At the DD-PBE0 on HSE06 geometries level, a substitutional Ti impurity (Ti_Si) in silicon (charge -1, spin 1/2, about D2d symmetry, nucleus: Si with 4 Si at 2.35 to 2.36 Å, 5.95 Å from the atom with the most spin, mean of 4 alike) (remark: sensitive to the k-mesh; the isotropic part lacks core polarization) shows an isotropic hyperfine constant a(²⁹Si) of 1.17 MHz and a b(²⁹Si) (A∥ = a + 2b) of 0.15 MHz.